Simulation summary

Q: What does PBE+D3(BJ) give for a free-standing 2D crystal of MoReS4 (space group Cm, no. 8) (1L nanosheet)?
A: The WF is 4.48 eV.

Q: What does LAK give for a neutral P vacancy in zinc-blende BP (space group F-43m) (32-atom cell, B-rich) (remark: doubtful: it includes the strain energy of another functional's geometry)?
A: The ΔEf is 5.12 eV.